First-principles data

H2S adsorbed on bare θ-TaN(0001), ending in Ta, coverage 1.12 per nm², intact
functional: RPBE
remark: the surface is metastable, as it has a lower form; at best metastable, as a reacted form is lower in r2SCAN+rVV10
d$_{min}$(S_ads-Ta_surf): 2.50 Å